Calculations on CuInSbS₄ [Imma, no. 74] with r²SCAN+D4 yield a density of states within about 0.4 eV of the Fermi level of 0.277 states/eV per atom. Calculations on MnFePt₂Ni₄ [Pmm2, no. 25] ((001)-plane biaxial strain: +1.6%) with PBEsol yield a volume of 12.2 Å³ per atom.